{"compound": "monoclinic ordered InTe0.375Se0.25S0.375", "space_group": "Cm", "system": "neutral Te vacancy (site 1 of 3), 48-atom host supercell", "method": "HSE12s", "density of states within about 0.4 eV of the Fermi level [states/eV per atom]": 0.257}